Simulation summary

Crystal, Symmetry, System, Functional, Remark, Result
AgCu2Al (100), #59, 12.9 Å film, PBEsol, -, surface energy 1.41 J/m^2
Sc4Al3N7, #8, "neutral V_N center (site 5 of 7), 42-atom cell, from the pure elements", HSE06, doubtful: it includes the strain energy of another functional's geometry, energy of formation 4.15 eV
CaFe2SiP, I4mm, "(100) surface, 7.7 Å film", WC, -, magnetic moment per atom 0.37 μ_B/atom
ScZnGa5, P4/mmm, "neutral Ga vacancy (12-fold site), 28-atom cell", r²SCAN, -, average nearest-neighbor outward relaxation at the defect site -0.120 Å; maximum change in position of a host atom 0.245 Å